DFT results

Calculations on AlBNAs (No. 187) with r2SCAN+D3(BJ) yield a lowest zone-centre optic mode frequency (negative when imaginary) of 65.64 cm-1.

With LDA, we obtain for an ultrathin sheet of Ca$_2$CuO$_2$Br$_2$ (strained +0.8% along both in-plane axes) a lowest zone-centre optic mode frequency (negative when imaginary) of 59.32 cm-1.

With r2SCAN, we obtain for hieratite (K$_2$SiF$_6$) a lowest zone-centre optic mode frequency (negative when imaginary) of 69.01 cm-1, an average high-frequency dielectric constant of 1.863, a direction-averaged n(0) of 1.365 and a linear birefringence (e-ray index minus o-ray index) of 0.000. As measured, it has a refractive index of 1.34 (hieratite, at 589 nm).

Calculations on SnPb2SiO8 (Cmm2) with SevenNet-0+D3(BJ) (machine-learned potential) yield a lowest zone-centre optic mode frequency (negative when imaginary) of 42.18 cm-1.